First-principles data

LDA predicts that Sc2Zn3Al (Cm) (remark: doubtful: it includes the strain energy of another functional's geometry) has an E_form of -0.42 eV/atom.